- Ca2WO5 (#14): HSE06 calculated energy band gap 4.4 eV
- ZnBeO2 (Pna21), (100) surface: r2SCAN ionization potential 6.4 eV
- BiCu3O6 (#65): r2SCAN cell volume per atom 11 Å3/atom
- YMnAl (#74): r2SCAN+rVV10 largest atom-resolved magnetic moment 3.80 Bohr magnetons, μ_0M 0.00 T, abs((N_↑ − N_↓)/(N_↑ + N_↓)) at E_F 0.00 %, FM stabilisation energy against the most favourable competing order -63 meV per magnetic atom
- K3Au3Sb2 (R-3m): r2SCAN shear modulus of elasticity 10 GPa, modulus of elasticity in tension 26 GPa
- Nb2SbO6F (#74): r2SCAN+rVV10 magnetic moment per atom 0.0 μB/atom
- BaGaSiH (P3m1): r2SCAN compression modulus 52 GPa
- LuScRu2 (Fm-3m), (311) surface: PBEsol surface formation energy 1.9 J/m2
- Cu2In2SeS3 (C2), V on In's site: r2SCAN, against HSE06's band edges donor depth below E_c 0.96 eV, energy separation between the deepest defect level and the nearest band edge 0.13 eV
- SrCuIn4 (#63): r2SCAN magnetic moment per atom 0.0 μB/atom
- Zr2Al3 (#43): r2SCAN particle elongation (Gibbs–Wulff construction) 1.04, degree of flatness of the equilibrium particle shape 1.03, area fraction of the dominant facet family in the Wulff shape 27 %, weighted surface energy of the Wulff shape 1.881 J/m2, energy of formation of a 5 nm nanocrystal -0.303 eV atom⁻¹, Wulff shape sphericity Ψ 0.97
- AcMgGa2 (#62): PBEsol enthalpy of formation -0.5 eV atom⁻¹